Computed values

## interstitial nitrogen just below the silicon-terminated (10-12) surface of NbSi2, N coverage 4.9 atoms/nm² (5 per cell), most weakly bound atom at its most stable site 2.15–4.3 Å below the surface, the rest staying adsorbed
r2SCAN+rVV10 on rescaled rev-vdW-DF2 geometries results
remark: the same calculation in rev-vdW-DF2 missed its lab check on pure metals
energy relative to the N adatom: 1.63 eV

## subsurface N interstitial in Pt(111), least strongly bound atom of the N adlayer (10.6 nm⁻², 5 per cell), lowest-energy site at a depth of up to 2.15 Å, other adatoms remaining on the surface
rev-vdW-DF2 results
remark: this method missed its lab check on pure metals; reference state: metastable, as a structure with two adatoms bonded lies lower
energy relative to the N adatom: 0.19 eV

## subsurface interstitial N beneath the ferromagnetic Co(0001) surface, N coverage 10.5 atoms/nm² (5 per cell), most weakly bound atom at its most stable site 2.15–4.3 Å below the surface, the rest staying adsorbed
r2SCAN+rVV10 on rescaled rev-vdW-DF2 geometries results
remark: the same calculation in rev-vdW-DF2 missed its lab check on pure metals
energy relative to the N adatom: -0.12 eV